First-principles data

## Ga2In2BAs5 [Imm2], Imm2 configuration, 60% heteroatomic pairs
DFT (r2SCAN) results
energy relative to the I-4m2 order: -3.756 meV/atom

## MgCd2Zn2O5 [C2221]
optB88-vdW results
remark: doubtful: it includes the strain energy of another functional's geometry
energy relative to the I-4m2 order: -5.476 meV/atom

## Sn3GeSi2 [C2221]
DFT (PBEsol) results
remark: doubtful: it relaxed to a cell whose proportions differ from the given one's by over 8%
energy relative to the I-4m2 order: -0.577 meV/atom

## Ga2ZrHf [C2]
vdW-DF2 results
remark: doubtful: it includes the strain energy of another functional's geometry
energy relative to the I-4m2 order: -1.997 meV/atom

## CdLiCsSe2 [Cm]
DFT-LDA results
remark: doubtful: it includes the strain energy of another functional's geometry
energy relative to the I-4m2 order: 25.13 meV/atom

## NiMnSrGe2 [F222], ordered variant in F222
SOGGA results
remark: doubtful: it includes the strain energy of another functional's geometry
energy relative to the I-4m2 order: 33.65 meV/atom

## Zn2Hg2MgTe5 [C2]
PET-OMat-S (machine-learned potential) results
energy relative to the I-4m2 order: 0.063 meV/atom

## BaZnGa2Ge [C2]
OFR2 results
remark: doubtful: it includes the strain energy of another functional's geometry
energy relative to the I-4m2 order: -10.79 meV/atom

## GeSc2S4 [Fmmm]
MS2 results
remark: doubtful: it includes the strain energy of another functional's geometry
energy relative to the I-4m2 order: 53.35 meV/atom

## NiTiSrAs2 [F222]
DFT (PBEsol) results
energy relative to the I-4m2 order: 61.15 meV/atom

## CaIrCoSi2 [F222], F222 order
optPBE-vdW results
remark: doubtful: it includes the strain energy of another functional's geometry
energy relative to the I-4m2 order: 0.365 meV/atom